PBEsol predicts that Al₂BiSbTe₄ [P2/m] (at 1 GPa) (remark: without LO-TO splitting) has a top optical phonon of 257 cm-1. PBEsol predicts that AgZnAsS₄ [I4̄] has an energy of formation of -0.26 eV/atom. r2SCAN+SOC gives Ti3W5 [I-4m2] a density of states within about 0.2 eV of the Fermi level of 1.027 states/eV per atom. PET-MAD-S 1.6 (machine-learned potential) predicts that the Mg-Hf-Ni-Pd compound Mg₃Hf₃NiPd₅ [Cmm2] (at 16 GPa) has a lowest optical phonon at the zone centre (negative if imaginary) of 50.75 cm⁻¹. MACE-MPA-0+D3(BJ) (machine-learned potential) predicts that CN [Pnnm] (-1% uniaxial strain along [010]) has an energy relative to the unstrained cell of 0.689 meV/atom and a uniaxial stress, positive in tension of -3.643 GPa. PET-OMat-S (machine-learned potential) predicts that strontium calcium magnesium telluride (SrCaMgTe₃) [C2/c] has a lowest optical phonon at the zone centre (negative if imaginary) of -72.90 cm⁻¹. r²SCAN gives KRb2P [Fm-3m] an energy of formation of -0.23 eV/atom. SevenNet-0 (machine-learned potential) gives niobium chromium carbide (NbCrC₂) [P4/mmm] a highest zone-centre vibration of the computed cell of 526.9 cm⁻¹ and an energy of mixing from NbC and CrC in the Fm-3m structure of 178.4 meV/atom. WC predicts that L12-ordered Au₃Cu (+2% biaxial strain in the (110) plane, other dimensions held) (remark: doubtful: the k-mesh, or the interpolation on it, may be too coarse) has a density of states within about 0.2 eV of the Fermi level of 0.340 states/eV per atom and a mean Fermi velocity of 8.388 10⁵ m/s. vdW-DF-cx gives Cs2ThSnS4 [P2/m] a mean electron mass of 0.68 m_e. LDA predicts that NiSnSeS₂ [C2/m] has a hole mass (harmonic mean over directions) of 1.165 m_e. LDA gives Mg₂ZnAsClI₂ [Pm] an energy of formation of -1.04 eV/atom.